First-principles data

## thermal TiSi2 ALD with TiF4 as the precursor followed by SiCl4 and then H2 as co-reactants on the Si-terminated (111) face of C54 TiSi2, doses: 10 Pa for 2 s then 100 Pa for 10 s then 100 Pa for 10 s, with 5 s purges
a mean-field microkinetic model on RPBE//rev-vdW-DF2 (worse than guessing on published processes) results
remark: this model missed its lab check; some by-products' volatility is assumed; saturation is unsure, as dense layers rebuild the surface; no growth of TiSi2; that may be false, as this functional puts deposition too far uphill
net number of Si atoms deposited per unit area per cycle at 400 °C: 0.00 atoms/nm²
net number of Ti atoms deposited per unit area per cycle at 400 °C: 0.00 atoms/nm²

## solid LiF (Fm-3m), etch reaction LiF(s) + H(Me2amd)(g) → Li(Me2amd)(g) + HF(g) (Me2amd = N,N'-dimethylacetamidinate)
ωB97M-V//r²SCAN+rVV10 results
remark: only r2SCAN+rVV10 has a lab check's verdict
overall reaction energy per atom removed: 3.39 eV

## gas-phase reaction ZnCl2 → ZnCl + Cl
RPBE//PBE0-D3(BJ) results
enthalpy change for the reaction at 298 K: 394.7 kJ mol⁻¹

## Al,Ta co-doped antipolar orthorhombic Pbca ZrO2 with 3.12% Al and 3.12% Ta on the cation sites, stress-free, one quasi-random Zr30AlTaO64 cell
DFT-LDA results
remark: not checked against measurements
shortest cell edge in the pseudocubic setting: 4.973 Å
intermediate edge length of the pseudocubic cell: 5.017 Å
pseudocubic long-axis length: 5.191 Å

## a parallel bilayer of InSe sliding from AbbA BccB to AbbA CaaC stacking, at +2% biaxial strain, sites lettered from the bottom, anions in capitals
r²SCAN+rVV10 results
remark: this method missed its lab check
FK-model width of a shear domain boundary: 3.37 nm

## gas-phase reaction Ru(EtCp)(dmpd) → Ru(cyclo[C(CH2)CHCHCHCH])(dmpd) + CH3, dmpd: 2,4-dimethylpentadienyl
r²SCAN-D4//PBE0-D3(BJ) results
remark: not checked against measurements
enthalpy change for the reaction at 298 K: 296.3 kJ mol⁻¹

## gaseous NEtMe⁻, singlet, anion of: ethylmethylaminyl radical
ωB97X-D3(BJ) results
energy of zero-point vibrations: 2.820 eV

## amorphous multicomponent oxide with In, Ga and Zn cations in a mole ratio of 1:1:2, O atom (of a hydroxyl; neighbours Zn at 1.99 Å (which has 4 O), Zn at 2.19 Å (5 O), In at 2.28 Å (6 O); H at 0.969 Å; 0.97 Å from the defect) at interstitial H (charge -1; as a hydroxyl; nearest metals Zn at 2.4 Å, Zn at 2.5 Å, In at 2.7 Å, Zn at 2.8 Å and Zn at 3.3 Å)
HSE06 ΔSCF on r²SCAN geometries results
remark: a learned potential made the glass; metals trap two of the electrons, and in HSE06 such forms are almost never as stable as charge +1; includes a lasting rearrangement of the glass; without the cell's charged background, about 0.2 eV higher per unit of positive charge
O 1s core-level shift (CLS) from the mean O binding energy in the pristine film: 1.75 eV

## zinc-blende SiGe (F-43m, cubic), (B_Ge–V_Si) defect complex, an ordered alloy, net spin 1 μB at charge 0 and 2 μB at charge -1
HSE results
remark: the spin is unsure
trap level E_t − E_v (0/−): 0.43 eV
trap depth E_c − E_t (0/−): 0.66 eV

## amorphous multicomponent oxide with In, Ga and Zn cations in a mole ratio of 5:1:3, O atom (neighbours Zn at 2.01 Å (which has 4 O), In at 2.12 Å (3 O), In at 2.16 Å (5 O), In at 2.34 Å (6 O); 2.65 Å from the defect) at an O vacancy holding two H (charge 0; as two H on metals; the missing O was bonded to 3 In and 1 Ga; nearest metals Ga at 1.9 Å, In at 2.3 Å, In at 2.3 Å, In at 2.4 Å and In at 3.5 Å)
HSE06 ΔSCF on r²SCAN geometries results
remark: not checked against measurements; a learned potential made the glass
O 1s core-level shift (CLS) from the mean O binding energy in the pristine film: 0.42 eV

## HfO2 (polar orthorhombic, Pca2_1) with La on 6.25% of cation sites and O-site vacancies of which 1.56% of O sites are compensating and 1.56% uncompensated, stress-free, one quasi-random Hf30La2O62 cell
r²SCAN+rVV10 results
average Born effective charge of La: 3.95 e
average Born effective charge of Hf: 5.17 e
average Born effective charge of O: -2.63 e

## Ir(C2H4)Cl2/Ir(111) adsorption system
rev-vdW-DF2 results
remark: some starts fell apart, so it may be short-lived
shortest Ir(adsorbate)–Ir(surface) bond length: 2.63 Å
d_min(Cl–Ir), adsorbate Cl to surface Ir: 2.39 Å
Ir–C bond length in the adsorbate: 2.16 Å
C–H bond length in the adsorbate: 1.09 Å
intramolecular C–C bond length of the adsorbed species: 1.42 Å
longest Ir–Cl bond in the adsorbed species: 2.32 Å

## gaseous osmium tetroxide (OsO4), Os atom (bonded to 4 O), isolated molecule
PBEsol ΔSCF on r²SCAN+rVV10 geometries results
remark: its lab check passed, but lacked some of these elements; its calibration, in a metal, may not carry over; functionals disagree widely; less sure for a transition metal in a compound
Os 4f7/2 core-electron binding energy (CEBE) relative to vacuum after calibration to a single measured line: 64.46 eV

## GaMe3 adsorbed on bare cubic TaN(100), distorted, coverage 0.65 per nm², intact
r²SCAN+rVV10 results
remark: the thin slab distorts; the surface is metastable, as it has a lower form
d_min(C_ads-Ta_surf): 2.61 Å
d_min(H_ads-Ta_surf): 2.24 Å
d_min(Ga_ads-N_surf): 2.03 Å
largest change in Ga–C bond distance upon adsorption: 0.081 Å
largest change in C–H bond distance upon adsorption: 0.013 Å

## amorphous In-Zn oxide (In:Zn = 1:2), Zn atom (neighbours O at 1.94, 2.00 and 2.03 Å; H at 1.61 Å; nearest metal Zn at 2.71 Å; 1.61 Å from the defect) at an O vacancy holding one H (charge +1; as H on metal; the missing O was bonded to 1 In and 3 Zn; nearest metals Zn at 1.6 Å, Zn at 2.3 Å, In at 2.3 Å, Zn at 2.9 Å and Zn at 3.6 Å)
LAK ΔSCF on r²SCAN geometries results
remark: not checked against measurements; a learned potential made the glass; includes a lasting rearrangement of the glass; without the cell's charged background, about 0.2 eV higher per unit of positive charge
Zn 2p core-level shift (CLS) from the mean Zn binding energy in the pristine film: 0.15 eV

## gaseous Zn(CF3), name: (trifluoromethyl)zinc
ωB97M-V without VV10//ωB97X-D3(BJ) results
μ: 2.72 D

## gas-phase dissociation GaH2(NEtMe) → GaH(NEtMe) + H
PBE0-D3(BJ)//ωB97X-D3(BJ) results
remark: not checked against measurements
bond dissociation energy D_0: 3.32 eV

## gas-phase reaction GaF3(OH2) → GaF3 + H2O
a collision-limit estimate on r²SCAN-D4//PBE0-D3(BJ) results
remark: not checked against measurements
log10(k∞,max/s⁻¹) at 200 °C: 4.8
log10(k∞,max/s⁻¹) at 300 °C: 6.8
log10(k∞,max/s⁻¹) at 400 °C: 8.1

## ZrN (Fm-3m, cubic), Cl bound to the Zr vacancy
PBEsol on rescaled r²SCAN geometries results
remark: not checked against measurements; the small cell strains the interstitial, raising its energy
log10 of the vacancy concentration per host atom required to trap 50% of the Cl at 100 °C: -48.5
log10 of the vacancy concentration per host atom required to trap 50% of the Cl at 400 °C: -27.1
log10 of the vacancy concentration per host atom required to trap 50% of the Cl at 800 °C: -17.2

## non-crystalline TiO2, one He atom, at one cell's bottleneck, in a ring of 4 Ti and 4 O atoms, centred 1.87 Å from the nearest atom of the undisturbed glass, closest contact He to O 2.00 Å, at the transition state
r²SCAN+rVV10 results
remark: a learned potential made the glass
highest harmonic frequency from the guest-only partial Hessian: 790 cm^-1
2nd highest harmonic eigenfrequency of the guest with the glass immobilised: 710 cm^-1

## amorphous SiO2 with 1.4 free OH groups per nm², one impact of a neutral 25 eV Ar atom, incident along the normal, aimed at a point 0.1 Å from the middle of the widest gap between the top atoms, on a line that passes 0.78 Å from O 3.4 Å below the top and 1.48 Å from Si 3.7 Å below the top, slab at 0 K, depths below the host's highest atom, negative above it
r²SCAN molecular dynamics results
remark: the total energy wasn't well conserved; one trajectory, not a mean; a learned potential made the glass
slab kinetic energy at 34.4 fs: 8.66 eV
slab kinetic energy at 47.3 fs: 6.54 eV
slab kinetic energy at 137.3 fs: 7.90 eV
slab kinetic energy at 183.8 fs: 9.28 eV
slab kinetic energy at 213.8 fs: 9.68 eV
slab kinetic energy at 258.8 fs: 8.08 eV

## Hf0.25Zr0.75O2:Ce (Pca2₁, Ce on 3.12% of cation sites), stress-free, one quasi-random Zr24Hf7CeO64 cell, uniform polarization reversal with the polar and spacer layers swapping roles
r²SCAN+rVV10 results
remark: this method missed its lab check; another path to the same state is lower; real films switch at far lower fields
intrinsic switching field from the maximum slope of the energy path, forward: 16.1 MV/cm
E_c,int from the path's maximum slope, backward direction: 16.0 MV/cm

## wurtzite AlN alloyed with Lu at 41.7% of the cation sites, stress-free, one quasi-random Al28Lu20N48 cell, single domain
DFT-LDA results
remark: the same calculation in r2SCAN+rVV10 missed its lab check
piezoelectric charge coefficient (d33): 31.1 pm/V
piezoelectric charge coefficient (d31): -12.2 pm/V
piezoelectric charge coefficient (d15): -3.5 pm/V
d33,f with in-plane substrate clamping, along c: 13.33 pm/V

## polar orthorhombic (Pca2_1) ZrO2, Y on 6.25% of cation sites, Si on 3.12% of cation sites, compensating O vacancies on 1.56% of O sites, stress-free, one quasi-random Zr29Y2SiO63 cell
DFT-LDA results
remark: not checked against measurements
Hill-averaged bulk modulus: 213 GPa
shear modulus (Voigt–Reuss–Hill average): 91 GPa